Computed values

At the HSE06 level, tetragonal Ca14YRuO4(O2)14 (space group I-4m2, no. 119) shows a calculated energy gap of 1.49 eV.